First-principles data

Q: What does HSE06-D3(BJ)//r2SCAN+rVV10 give for the etch step (*C)3SiH + H2O(g) → (*C)2SiH(OH) + *CH (H2O breaking the Si-C back bond) on H/4H-SiC(0001) at a coverage of one H on every surface Si site (simulation box with 0.98 nm² in-plane area) (remark: not checked against measurements; on the hexagonally stacked one of this polytype's two terraces)?
A: The initial-state adsorption energy E_ad (negative for binding) is -0.11 eV and the product energy relative to the separated reactants is 0.96 eV.

Q: What does DFT-HSE06 give for near-interface oxygen vacancy in a-HfO2/a-InGaZn4O7 (5.4 Å from interface 1 in a-HfO2, coordinated by 3 Hf) (remark: one site in one model; one charge is only metastable; this method missed its lab check; includes rebonding)?
A: The vertical CTL (0 → +1) referenced to the VBM of a-InGaZn4O7 is 2.52 eV, the ionic relaxation energy in charge state +1 after a vertical transition from charge state 0 is 1.00 eV and the ΔQ = (Σ m_i ΔR_i²)^½ between charge states +1 and 0 is 5.6 amu^½ Å.

Task: estimate the ωB97X-D3(BJ) result for gaseous VO(OMe)3⁻ (doublet, anion of: trimethoxooxovanadium).
Answer: minimum Hirshfeld α − β electron population of a single OMe ligand 0.01 and highest net spin population on one methoxy moiety from Hirshfeld partitioning 0.04

Task: estimate the r2SCAN + Boltzmann transport with a constant mean free path result for β-LiPb (space group Pm-3m) (r2SCAN structure) (remark: this method missed its lab check; the lattice has imaginary phonons at 295 K in one or more functionals; the bands' parts of the mean Hall coefficient nearly cancel, so unequal scattering could change even its sign).
Answer: ordinary Hall coefficient for ω_cτ ≪ 1 at 295 K (R_H < 0 for electrons) -0.063 ×10⁻¹⁰ m³/C

Task: estimate the optB88-vdW//r2SCAN+rVV10 result for the reaction [CH3O3S]* + Hf(NMe2)4 → NMe2* + [CH3O3S]Hf(NMe2)3 (Hf(NMe2)4 = tetrakis(dimethylamido)hafnium) at a full inhibitor layer of methanesulfonic acid (bound by MeSO3H + NH2* → CH3SO3* + NH3; 3.4 per nm²) on a-Si3N4 with an areal density of 4.3 per nm² for NH2 and 4.3 per nm² for NH (1.16 nm² of surface per supercell) (remark: not checked against measurements; a higher saddle may lie on the way; an unconfirmed saddle; its edge-sharing tetrahedra may be unusually reactive; one patch of a glass that a learned potential made; the slab has a lower form).
Answer: transition-state energy relative to the separated reactants 2.65 eV and ΔE‡ (from the adsorbed state) 3.67 eV

Task: estimate the HSE06 on r2SCAN geometries result for an O atom (bonded to 2 Ga and 2 Zn; 2.82 Å from the defect) at interstitial H (charge -1; as a hydroxyl; nearest metals Ga at 2.4 Å, Ga at 2.5 Å, Zn at 2.5 Å, Zn at 2.7 Å and In at 2.9 Å) in amorphous InGaZnO4 with a low mass density of 5.53 g cm⁻³ (remark: such values missed their lab check; a learned potential made the glass; metals trap two of the electrons, and in HSE06 such forms are almost never as stable as charge +1; includes a lasting rearrangement of the glass; the sign means little, as η is near 1).
Answer: ¹⁷O quadrupolar coupling constant C_Q -2.40 MHz

Q: What does CCSD(T)//ωB97X-D3(BJ) give for dissociative electron attachment to gas-phase GeCl3(OH) yielding Cl⁻ and GeCl2(OH) (remark: not checked against measurements)?
A: The thermochemical threshold at 0 K is 0.41 eV.

Task: estimate the DFT-r2SCAN result for 1/3[-12-10](10-10) slip in zirconium (space group P6_3/mmc, hexagonal) (in-plane biaxial strain of −2% (negative = compressive)).
Answer: length of the slip vector, b 3.180 Å

Task: estimate the B2GP-PLYP-D3(BJ)//ωB97X-D3(BJ) result for the gas-phase dissociative ionization e⁻ + Ta(OMe)3 → Ta(OMe)2 + OCH3⁺ (rearranged) + 2 e⁻ (remark: not checked against measurements; a ground state's spin is unsure).
Answer: thermochemical threshold at 0 K 12.04 eV

Task: estimate the r2SCAN ΔSCF on r2SCAN+rVV10 geometries result for a surface Si atom (bonded to O and 2 Si, and to O of the adsorbate; 1.4 Å below the adsorbate-free surface's top heavy atom) beside reacted benzaldehyde (inserted into a surface Si-Si bond) on OH/H-terminated Si(100)-(2×1) (one of each per dimer, all OH on the same side of the dimer row) (areal coverage of 0.85 per square nanometer) (remark: its lab check passed, but had no case like this; other products may be lower).
Answer: Si 2p3/2 core-level binding energy (CLBE, from the surface's pre-adsorption vacuum level, aligned to one measured peak) 105.23 eV, XPS chemical shift of Si 2p3/2 from the substrate component 1.66 eV, initial-state component of the Si 2p3/2 binding energy shift with respect to the substrate line 0.90 eV and final-state contribution to the Si 2p3/2 core-level shift relative to the substrate peak 0.76 eV

Q: What does transition-state theory on optB88-vdW//r2SCAN+rVV10 give for bis(ethylcyclopentadienyl)ruthenium adsorbed on a full inhibitor layer of hexamethyldisilazane (bound by SiMe3(NHSiMe3) → Si2C6H18N* + ½ H2; 1.7 per nm²), less one molecule per cell, on clean TiN(100) (surface cell area 1.78 nm², p = 10 Pa) (remark: not checked against measurements; with estimated vibrations)?
A: The log₁₀ of the equilibrium fractional surface coverage of the undissociated molecule at 250 °C, reactions excluded is -0.8.

Task: estimate the r2SCAN-D4//ωB97X-D3(BJ) result for gaseous Ru(Me-amd)⁺ (triplet, cation of: (N,N'-dimethylacetamidinato)ruthenium) (remark: the singlet is spin-contaminated, so the true gap is probably about twice this).
Answer: ΔE_elec(singlet − triplet) 0.24 eV

Task: estimate the r2SCAN ΔSCF on r2SCAN+rVV10 geometries result for a surface Mo atom (bonded to 10 Mo, and to Cl of the adsorbate; level with the adsorbate-free surface's top heavy atom; one of 5 alike) beside reacted TaCl5 (split into Cl3Ta (on Mo) and 2 × Cl (on Mo)) on bare Mo(110) slab (areal coverage of 0.89 per square nanometer) (remark: its lab check passed, but had no case like this; other products may be lower).
Answer: Mo 3d5/2 core-level binding energy relative to E_F (calibrated against one experimental peak) 227.75 eV, XPS chemical shift of Mo 3d5/2 from the substrate component -0.15 eV, initial-state component of the Mo 3d5/2 binding energy shift with respect to the substrate line 0.00 eV and final-state contribution to the Mo 3d5/2 core-level shift relative to the substrate peak -0.15 eV

Task: estimate the ωB97M-V//ωB97X-D3(BJ) result for the gas-phase ion-pair formation e⁻ + AsH2(NMe2) → AsH(NMe2)⁺ + H⁻ + e⁻ (remark: not checked against measurements).
Answer: thermochemical threshold at 0 K 8.85 eV

Q: What does LAK ΔSCF on r2SCAN geometries give for a Ti atom (bonded to 6 N at 2.11 to 2.16 Å; 2.3 Å into the electrode from the electrode's outer plane that the polarization points towards) in a stack of o-phase Hf0.5Zr0.5O2 MIM stack (TiN(111) electrodes, O excess of 5.6 atoms nm⁻²) (remark: atoms' shifts narrowly missed their lab check; one small model of the interface; the oxide has a head-to-head domain wall)?
A: The Ti 2p3/2 core-level binding energy referenced to E_F and calibrated against one experimental peak is 455.01 eV and the ΔE_B(Ti 2p) relative to the mean line inside the electrode is -0.01 eV.

Q: What does r2SCAN+rVV10 give for a C atom (in a molecule with no bond to the surface; bonded to H and 2 C; one of 5 alike) of intact adsorbed PhSH on non-crystalline SiO2 carrying 4.1 Si-CH3 terminations per nm² of surface (areal coverage of 0.69 per square nanometer) (remark: one small patch, and a learned potential made the glass)?
A: The C–H bond length is 1.08 Å, the minimum bond distance r_min(C–C) is 1.39 Å, the length of the longest carbon–carbon bond is 1.40 Å and the height relative to the topmost heavy atom of the surface before adsorption is -1.4 Å.

Task: estimate the r2SCAN+rVV10 result for the reaction Si-H + H2O → Si-OH + H2 of one molecule with one Si-H bond in hydrogenated amorphous silicon nitride (SiN:H) with 20% H (modelled as Si44N62H26) (at one 1.48 Å bond picked for a low product, with the attacked Si bonded to 1 H and 3 N, and the leaving H to 1 Si, with the molecule beside it, before it reacts) (remark: the glass is a bond-switching model).
Answer: d(Si–H) between the attacked and leaving atoms 1.48 Å, distance of the molecule's oxygen atom from the attacked silicon atom 3.72 Å, distance between the attacking molecule's oxygen and the transferring hydrogen 0.97 Å and distance between the leaving H and the transferred H 2.69 Å

Task: estimate the HSE06 on r2SCAN+rVV10 geometries result for w-Al0.75Sc0.25N with Be at 18.8% of the metal sites and charge-balancing vacancies at 6.25% of the N sites (σ = 0, Al27Sc12Be9N45 SQS (one configuration), lowest path found for P reversal of 48 f.u., no constraint on the path).
Answer: computed energy gap (at the transition state) 3.0 eV

Q: What does ωB97M-V//ωB97X-D3(BJ) give for the OH⁺ + SnCl(OH)2 + 2e⁻ fragmentation channel of gas-phase SnCl(OH)3 under electron impact (remark: not checked against measurements)?
A: The thermochemical threshold at 0 K is 16.66 eV.

Q: What does RPBE//rev-vdW-DF2 give for Mo(NH3)Cl4* → Mo(NH3)Cl3* + Cl* on the Mo/N-terminated β-Mo2N(001) surface (remark: this method puts whole depositions too far uphill)?
A: The ΔE_r (each adsorbed species calculated separately) is -0.06 eV.

Task: estimate the r2SCAN+rVV10 result for a free-standing (100) film of 8 cation layers cut from tetragonal (P42/nmc) HfO2 (indexed on a 3.6 × 3.6 × 5.2 Å cell, with 1 × (O added as a peroxide) on each face per 37 Å² cell) (remark: not checked against measurements; it may have no barrier to the lower form; only metastable).
Answer: interlayer relaxation between cation layers 1 and 2 relative to the bulk (numbered from the surface, averaged over both faces) -18.9 %, interlayer relaxation between cation layers 2 and 3 relative to the bulk (numbered from the surface, averaged over both faces) 10.9 %, interlayer relaxation between cation layers 3 and 4 relative to the bulk (numbered from the surface, averaged over both faces) -3.4 % and interlayer relaxation between cation layers 4 and 5 relative to the bulk (numbered from the surface, averaged over both faces) 2.7 %

Q: What does harmonic transition-state theory on optB88-vdW//rev-vdW-DF2 give for the elementary step hfac* + NH3* → H(hfac)* + NH2* over Rh(111) (Hhfac: hexafluoroacetylacetone (enol), hfac: hexafluoroacetylacetonate) (remark: the same calculation in rev-vdW-DF2 missed its lab check on barriers; a lower minimum lies just before the saddle)?
A: The lg(k_f/s⁻¹) at 200 °C, site-normalised, unit coverages is 4.1, the lg(k_f/s⁻¹) at 300 °C, site-normalised, unit coverages is 5.5 and the lg(k_f/s⁻¹) at 400 °C, site-normalised, unit coverages is 6.5.

Task: estimate the DFT-r2SCAN result for wurtzite AlN with Sc on 16.7% of the cation sites ((0001) film at -1% biaxial strain, one quasi-random Al40Sc8N48 cell, uniform polarization reversal through the layered hexagonal structure).
Answer: half the switched polarization along c 128.9 μC cm⁻²

Task: estimate the RPBE on r2SCAN+rVV10 geometries result for one W atom on free-standing pristine monolayer 1H-MoS2 (remark: not checked against measurements; a trap on the path costs more to leave; assumes that the spin changes freely).
Answer: out-of-plane migration barrier through the layer from the landing site 1.59 eV